formula & symmetry & system & functional & result \\
\hline
Hf$_3$Al$_3$C$_5$ & P6$_3$/mmc, no. 194 & -1% (0001) biaxial strain & optB88-vdW & average DOS within approximately ±0.4 eV of the Fermi level 0.082 states/eV per atom \\
Zr2Ti2Si3Ge & Pm & +2.4% biaxial strain in the (100) plane & DFT-LDA & average DOS within approximately ±0.2 eV of the Fermi level 0.349 states/eV per atom; strain energy E$_s$ 15.53 meV/atom; avg. in-plane stress (+ = tension) 6.329 GPa \\